rhombohedral MoS₂(0001)/Si(100) was studied in r2SCAN+rVV10, where its work of separation per unit area equals 0.656 J m-2, its minimum interfacial distance equals 2.33 Å and its interface dipole Δ equals 0.400 eV.